Simulation summary

Calculations on a 2D slab of SnNb3Se5S3 with GFN1-xTB (tight binding) (remark: doubtful: the cell and its end members may not have kept one structure) yield a mixing energy relative to isostructural Nb3SnS8 and Nb3SnSe8 sheets of -2.703 meV/atom.